Computed values

normal spinel Al$_2$MgO$_4$, nitrogen interstitial defect
functional: G0W0@r²SCAN + r²SCAN relaxation energies
remark: a lower state may be missing; the host's gap may be too narrow; not converged with the cell's size; not checked against measurements
charge-state transition level (0/-) referenced to the VBM: 4.51 eV

an extra Ru atom in organosilicate glass (SiCOH) with CH2 as a quarter of its bridges, mean over cells' lowest sites
functional: DD-PBE0 on r²SCAN geometries
remark: not checked against measurements; the glass is a bond-switching model; this method may prefer other sites
charge-state transition level (+/0) referenced to the VBM: 4.80 eV
charge-state transition level (0/-) referenced to the VBM: 6.04 eV